Simulation summary

Q: What does r2SCAN give for layered perovskite KLaTiO₄?
A: The shear modulus G is 48.9 GPa and the elastic modulus (E) is 127 GPa.

Task: estimate the PBE result for orthorhombic Ti₃BeBO (Cmcm, No. 63).
Answer: shear modulus G 135.1 GPa and elastic modulus (E) 325 GPa

Task: estimate the PBE result for WCr3B4 (Imm2) (no spin).
Answer: shear modulus G 215 GPa and elastic modulus (E) 524 GPa

Task: estimate the r2SCAN+rVV10 result for tetragonal TlCl₂ (I4/mcm, No. 140).
Answer: shear modulus G 7 GPa and elastic modulus (E) 19 GPa

Q: What does r2SCAN give for rhombohedral PbAlO₃ (R3, No. 146)?
A: The shear modulus G is 84 GPa and the elastic modulus (E) is 214 GPa.

Q: What does r2SCAN give for alpha-LiAlO2 (R-3m)?
A: The shear modulus G is 115 GPa and the elastic modulus (E) is 278 GPa.

Task: estimate the r2SCAN+U result for trigonal MnAs₂O₆ (P3̄1m, No. 162).
Answer: shear modulus G 76.1 GPa and elastic modulus (E) 196 GPa

Q: What does r2SCAN give for orthorhombic Cr₂AlB₂ (Cmmm, No. 65)?
A: The shear modulus G is 182 GPa and the elastic modulus (E) is 422 GPa.

Task: estimate the r2SCAN+rVV10 result for monoclinic NaTe (P2₁/c, No. 14).
Answer: shear modulus G 13 GPa and elastic modulus (E) 33 GPa

Task: estimate the r2SCAN result for tetragonal BaRuP (P4/nmm, No. 129).
Answer: shear modulus G 20 GPa and elastic modulus (E) 51 GPa

Task: estimate the PBE result for tetragonal Ti₄O₅ (I4/m, No. 87).
Answer: shear modulus G 74 GPa and elastic modulus (E) 198 GPa

Task: estimate the r2SCAN result for monoclinic YOsIrB₂ (C2/c, No. 15).
Answer: shear modulus G 55 GPa and elastic modulus (E) 153 GPa

Task: estimate the r2SCAN+rVV10 result for rhombohedral HfBe₄C₃ (R3̄m, No. 166).
Answer: shear modulus G 222 GPa and elastic modulus (E) 499 GPa

Q: What does r2SCAN+U give for perovskite FeTiO₃?
A: The shear modulus G is 96 GPa and the elastic modulus (E) is 251 GPa.

Task: estimate the r2SCAN result for tetragonal CsHg₄As₃ (P4/mmm, No. 123).
Answer: shear modulus G 6 GPa and elastic modulus (E) 16 GPa

Q: What does r2SCAN give for trigonal NiCu₆Sn₂ (P3m1, No. 156)?
A: The shear modulus G is 34 GPa and the elastic modulus (E) is 96 GPa.